Simulation summary

Q: What does r2SCAN+U+rVV10 give for FePtCl6·6H2O (P-1, triclinic)?
A: The distance to the next valence band of its spin is 1.88 eV and the distance to the valence top of the other spin is 1.50 eV.

Task: estimate the r2SCAN result for Fr4NpF10 (I4/m).
Answer: distance to the next valence band of its spin 0.00 eV and distance to the valence top of the other spin 0.02 eV

Task: estimate the r2SCAN+U result for NaSr2UF8 (I4/mmm, tetragonal).
Answer: distance to the next valence band of its spin 0.00 eV

Task: estimate the r2SCAN+U result for Nb3Mo(PO4)6 (R3, rhombohedral).
Answer: distance to the next valence band of its spin 0.00 eV and distance to the valence top of the other spin 1.83 eV

Q: What does r2SCAN+U give for CaLa2CrO6 (P-1)?
A: The distance to the next valence band of its spin is 0.01 eV.

Task: estimate the r2SCAN+rVV10 result for Cs2FeAlSe4 (C2, monoclinic).
Answer: distance to the next valence band of its spin 0.03 eV

Q: What does r2SCAN give for Cs2(AsF6)F2 (C2/m, monoclinic)?
A: The distance to the next valence band of its spin is 0.14 eV and the distance to the valence top of the other spin is 0.39 eV.

Q: What does r2SCAN+U+rVV10 give for Mn(NH3)2F2 (C2/m)?
A: The distance to the next valence band of its spin is 0.96 eV.

Task: estimate the r2SCAN+rVV10 result for AgPbH2Cl8 (P-1, triclinic).
Answer: distance to the next valence band of its spin 0.00 eV

Q: What does r2SCAN+U give for RbUCl6 (R-3m, rhombohedral)?
A: The distance to the next valence band of its spin is 0.00 eV.

Task: estimate the r2SCAN+U result for SrFeO2Cl (C2/m, monoclinic).
Answer: distance to the next valence band of its spin 0.37 eV

Task: estimate the r2SCAN+U result for sodium cobalt phosphate (P2_1/c, monoclinic).
Answer: distance to the next valence band of its spin 0.00 eV